Within transition-state theory on optB88-vdW//r2SCAN+rVV10, methoxo(methyl)bis(methylcyclopentadienyl)hafnium adsorbed on a full inhibitor layer of butanal (bound by butanal → C4H7O* + ½ H2; 3.8 per nm²) on pristine Ru(0001) (in-plane cell area 1.57 nm²) (remark: not checked against measurements; with estimated vibrations) is found to have an Arrhenius activation energy Ea,des for desorption of the intact molecule, T = 250 °C of 0.91 eV, a log10 of the molecular desorption rate constant in s⁻¹ at 150 °C of 7.9, a log10 of the molecular desorption rate constant in s⁻¹ at 250 °C of 10.0 and a log10 of the molecular desorption rate constant in s⁻¹ at 350 °C of 11.4.